ZnNiFe$_4$O$_8$ (space group R3m) by LAK => magnetic moment 1.57 μB/atom [experiment: Zn0.5Ni0.5Fe2O4 (alloy, spinel, Fd-3m): saturation moment per atom = 0.714 μB (low temperature)]
VWSe4 (space group P-6m2) by LDA => magnetic moment 0.10 μB/atom
cubic monostrontium ruthenate by HSE06 (remark: doubtful) => magnetic moment 0.43 μB/atom [experiment: SrRuO3 (orthorhombic): saturation moment per atom = 0.28 μB (low temperature)]
MnBr$_2$ (manganese dibromide) (space group C2/m) by LDA+U => magnetic moment 0.00 μB/atom
MnPSe$_3$ (manganese selenophosphate) (space group R$\bar{3}$) by LDA+SOC => magnetic moment 0.00 μB/atom
NiO (nickel monoxide) (space group R$\bar{3}$m) by rSCAN => magnetic moment 0.00 μB/atom
V$_4$W$_4$SnSi$_3$ (space group P$\bar{4}$3m) by r2SCAN => magnetic moment 0.37 μB/atom
RbKVO$_3$ (space group Cmcm) by PBE+U => magnetic moment 0.17 μB/atom